| Crystal | Symmetry | Case | experiment | Functional | Remark | Result |
|---|---|---|---|---|---|---|
| Na3 O4 Rh1 | I4/mmm | - | - | MACE-MPA-0 (machine-learned potential) | - | E_f -1.19 eV atom⁻¹ |
| Ir1 Sn4 | Ccce | - | - | DFT-r2SCAN | - | lattice parameter along the a axis 6.351 angstrom; unit-cell parameter b 11.61 angstrom; cell length c 6.304 angstrom; mass density 9.535 g/cc; average distance from each atom to its closest neighbor 2.761 angstrom; shortest bond length from Ir to its first coordination sphere 2.761 angstrom |
| C6 Sc8 Zr1 | R-3 | external pressure of 1.5 GPa | - | DFT-HSE06 | - | calculated band-gap energy 0.00 eV |
| Nb6Cr | C2/m | - | - | DFT-r2SCAN | - | DOS within ~0.2 eV of EF 1.206 states/eV per atom |
| Hg2ZnSb2 | P3m1 | -1% biaxial strain in the (0001) plane | - | DFT-r2SCAN | - | volume 25.9 Å3/atom |
| Co1 Ge3 Hf2 Pd3 | Amm2 | - | - | DFT-r2SCAN | - | DOS within ~0.2 eV of EF 0.546 states/eV per atom |
| ZnHg2SSe2 | P3m1 | - | - | MS-PBEl | - | volume 21.3 Å3/atom |
| Al6 Pt5 | Immm | - | - | DFT-r2SCAN | - | volume 15.1 Å3/atom |
| NiAu3In | I4mm | +2% biaxial strain in the (100) plane | - | DFT-PBEsol | - | volume 16.5 Å3/atom |
| Cl6 K1 Na1 Pu1 | Cm | (001)-plane biaxial strain: +3%, cell clamped out of plane | - | DFT-r2SCAN | - | maximum local spin moment 4.331 Bohr magnetons |
| Cd1 Ir1 Rh6 | P4/mmm | same cell size and shape as IrRh6Zn | - | PET-OMAD-S (machine-learned potential) | - | Hill shear modulus 156.2 GPa; VRH-averaged elastic modulus E 401.4 GPa; elastic constant C11 482.9 GPa; elastic constant C12 224.8 GPa; elastic constant C13 234.6 GPa; elastic constant C33 442.8 GPa |
| C4H3Cl2NS | P21/c | external pressure of 3 GPa | - | RS-DDH | - | calculated direct gap Eg,dir 5.090 eV |
| Sb3 Sc1 Se4 Te2 | - | two-dimensional crystal, +2% in-plane uniaxial strain perpendicular to the shortest lattice vector | - | DFT-r2SCAN | - | average electron effective mass 0.20 m0 |
| aluminum phosphide (AlP) | P63/mmc | - | AlP (zinc blende, F-43m): formation enthalpy = -167 kJ/mol (298 K) | DFT (LDA) | - | E_f -0.36 eV atom⁻¹ |
| Ag1 Ga1 Mg2 Se1 Te3 | Cm | - | - | DFT-PBEsol | - | Hill shear modulus 14.23 GPa; VRH-averaged elastic modulus E 38.52 GPa; Hill-averaged Poisson ratio 0.354; polycrystalline P-wave velocity 3.626 km s⁻¹; vt (polycrystal) 1.725 km s⁻¹ |
| ZrFe2B4 | Immm | on the lattice of TaFe2B4 | - | BEEF-vdW | - | net spin moment 0.33 μ_B/atom |
| Al1 Ga6 Zn1 | P4/mmm | external pressure of 10 GPa | - | MS2 | - | volume 15.1 Å3/atom |
| bismuth antimonate (BiSbO4) | Cmc21 | - | - | MACE-MPA-0+D3(BJ) (machine-learned potential) | - | bulk elastic modulus 116 GPa |
| Cr1 N5 Ti2 Zr2 | Cm | uud state | - | DFT (LDA) | doubtful: it includes the strain energy of another functional's geometry | E − E(FM start) 128.2 meV per Cr atom |
| Mn1 Na2 Se4 Si1 | P-4 | - | - | DFT-r2SCAN | doubtful: it relaxed to a cell whose proportions differ from the given one's by over 8% | hole effective mass (harmonic mean over directions) 1.706 m0; maximum local spin moment 4.364 Bohr magnetons |
| Ca4 Cl1 H1 N2 | R-3m | - | - | PET-OMAD-S (machine-learned potential) | - | volume 16.9 Å3/atom |
| Cd1 N2 Zr1 | P3m1 | same cell size and shape as ZnZrN2 | - | DFT-HSE06 | - | calculated direct gap Eg,dir 3.200 eV; hole effective mass (harmonic mean over directions) 0.464 m0; elastic constant C11 454.4 GPa; elastic constant C12 197.2 GPa; elastic constant C13 210.5 GPa; elastic constant C33 461.1 GPa |
| Ge1 P2 Pb1 | I-42d | - | - | DFT-HSE06 | - | calculated band-gap energy 0.29 eV |
| TaNbN | Cm | +1.5% biaxial strain in the (001) plane | - | DFT-r2SCAN | - | volume 13.6 Å3/atom |